Simulation summary

DFT-r2SCAN predicts that tetragonal Ba-Sc-Zn compound BaScZn2 (P4/mmm) has a heat of formation of -0.22 eV atom⁻¹. DFT-r2SCAN gives tetragonal Y-Ru-Pt compound Y3Ru2Pt (P4/mmm) a free-carrier plasma energy without interband screening of 4.69 eV, a minimum unscreened plasma energy over polarizations of 4.26 eV, an energy of the lowest plasmon mode of 11.73 eV, a negative of the ratio of the real to the imaginary part of the permittivity at 633 nm of 0.36, a percentage of solar radiation absorbed by an opaque slab of 40 % and a daylight transmission at 10 nm thickness of 35 %.